MnF3 [C2/c] | r2SCAN+U | energy above competing phases: -82 meV/atom